DFT results

According to DFT-PBEsol, CsI<sub>3</sub>K<sub>2</sub> [P-3m1] has a C<sub>13</sub> of 9.46 GPa, a C<sub>33</sub> of 15.90 GPa, a C<sub>44</sub> of 9.33 GPa, an isotropic Poisson ratio (VRH) of 0.292, an aggregate compressional wave velocity V<sub>P</sub> of 2.312 km/s and a polycrystalline transverse sound velocity of 1.252 km/s.
According to SevenNet-l3i5 (machine-learned potential), Al<sub>4</sub>CuTa<sub>5</sub> [P4/mmm] has a G<sub>VRH</sub> of 35.04 GPa, an E<sub>Hill</sub> of 98.24 GPa, a C<sub>11</sub> of 209.8 GPa, a C<sub>12</sub> of 149.4 GPa, a C<sub>13</sub> of 140.6 GPa and a C<sub>33</sub> of 221.2 GPa.